First-principles data

LaIrGe3 [I4mm] by PBEsol (remark: without LO-TO splitting) → top zone-centre optical mode 260 cm-1
SrPbCdO2ICl [Cm] by r2SCAN → volume 24.5 Å^3/atom
ordered Si0.5Ge0.5O2 [P1], at 4 gigapascals by DD-PBE0+SOC → calculated band gap Eg 8.61 eV
Ti3WSSe7 [Pm] by mTASK → density of states within about 0.4 eV of the Fermi energy 0.247 states/eV per atom
Si2CGe [Pmm2], uniaxially strained by -0.75% along [010] by GFN1-xTB (tight binding) → density of states within about 0.2 eV of the Fermi energy 0.107 states/eV per atom, strain energy per atom 0.321 meV per atom, stress along the uniaxial loading direction (positive for tension) -0.953 GPa
SrMg2AuAg [Fmm2] by rVV10 → volume 24.9 Å^3/atom
Nb3Ru [Immm] by r2SCAN → density of states within about 0.2 eV of the Fermi energy 0.578 states/eV per atom, average electron speed at the Fermi level 5.386 10⁵ m/s, Drude plasma energy ħω_p averaged over directions 5.959 eV, directionally averaged resistivity–mean free path product 9.725 10⁻¹⁶ Ω m², energy relative to the P4/mmm phase 17.64 meV per atom
LiPtGa [P63/mmc] by MS0 → calculated band gap Eg 0.00 eV
Au2In5Sn3 [P1] by HSE06 → calculated band gap Eg 0.00 eV
Sn7PbO12 [P1] by PBEsol → mh* (harmonic average over directions) 1.362 m_e, polycrystalline shear modulus in the Voigt-Reuss-Hill approximation 45.00 GPa, E_VRH 116.2 GPa, ω_max(Γ) of the simulation cell 614.4 cm-1, enthalpy of mixing ΔH_mix from the P21/c end members Pb2O3 and Sn2O3 60.03 meV per atom, νH 0.291
RbIrS2 [R3m] by PET-OMat-S (machine-learned potential) → polycrystalline shear modulus in the Voigt-Reuss-Hill approximation 37.88 GPa, E_VRH 95.73 GPa, elastic tensor component C11 145.3 GPa, elastic tensor component C12 44.30 GPa, elastic tensor component C13 35.58 GPa, elastic tensor component C33 98.29 GPa
RuCuAl4 [R-3m] by r²SCAN+rVV10 → density of states within about 0.2 eV of the Fermi energy 0.353 states/eV per atom
Ca2VO4 [I4/mmm], same cell size and shape as Sr2VO4 by PBEsol+DMFT → highest long-lived on-site d-electron moment in the paramagnetic (PM) phase 0.704 Bohr magnetons, largest instantaneous d-shell magnetic moment 1.583 Bohr magnetons, mass enhancement m*/m 2.167
Ti5Ga [Cmmm] by r2SCAN → cell parameter a 4.031 Å, lattice parameter b 12.30 Å, c lattice constant 4.008 Å, calculated density 5.166 g/cm^3, nearest-neighbor distance averaged over all atoms 2.842 Å, shortest bond length from Ti to its first coordination sphere 2.842 Å
Zn7S3SeTe3 [R3m] by HSE06 → calculated band gap Eg 1.23 eV
TiCrN2 [P4/mmm] by r2SCAN → magnetization M 0.64 μB per atom
HfRhSi2 [Pmn2_1], same cell size and shape as HfNiSi2 by PBEsol → electron-phonon resistivity at 300 K 53.6 μΩ·cm
ordered Zr3In0.5Al0.5 [Pm-3] by PBEsol → electron-phonon resistivity at 300 K 59.6 μΩ·cm
NaLiSn2I6 [R3] by MS0 → volume 38.6 Å^3/atom
scheelite-type barium molybdate, -1.5% biaxial strain parallel to (001) by vdW-DF → strain energy per atom 2.249 meV per atom, direction-averaged in-plane stress σip (positive for tension) -1.494 GPa
W2IrNi [Pmm2] by SOGGA11 → formation energy per atom -0.15 eV/atom
CaNi3ZnAl [P2/m] by PET-OMat-S (machine-learned potential) → polycrystalline shear modulus in the Voigt-Reuss-Hill approximation 54.20 GPa, E_VRH 138.1 GPa, νH 0.274, polycrystalline P-wave velocity 5.547 km s⁻¹, polycrystalline transverse sound velocity 3.094 km s⁻¹, θD from elastic constants 415.1 K
Ba2NbSnO6 [P4/mmm] by PBEsol+DMFT → highest long-lived on-site d-electron moment in the paramagnetic (PM) phase 0.339 Bohr magnetons, largest instantaneous d-shell magnetic moment 1.450 Bohr magnetons, mass enhancement m*/m 1.332
MgNb2Ni3 [P4/mmm] by PET-OMat-S (machine-learned potential) (remark: without LO-TO splitting) → top zone-centre optical mode 283 cm-1
Cs4AuCuAs2 [C2/m] by r²SCAN+D3(BJ)-ATM (remark: doubtful) → mean electronic dielectric constant ε∞ 6.422, directionally averaged long-wavelength refractive index 2.534
Zn4SSe2Te [Amm2] by BEEF-vdW → bulk elastic modulus 52 GPa
In2PbCl6 [R3] by PBEsol → ω_max(Γ) of the simulation cell 267.7 cm-1
Sn3Si4C3 [R3m], +2% biaxial strain parallel to (0001) by PBEsol → calculated band gap Eg 0.00 eV
ZrW2Si6 [C222] by PBEsol → formation energy per atom -0.46 eV/atom
ordered ZnS0.5Te0.5 [R3m], +3% biaxial strain parallel to (10-10) by HSE06 → calculated minimum direct energy gap 0.942 eV
LiAuS [Cmcm] by vdW-DF3-opt2 → bulk elastic modulus 24 GPa
ordered AlAs0.4Sb0.6 [I-4m2], -2% biaxial strain parallel to (001) by HSE06 → calculated minimum direct energy gap 1.419 eV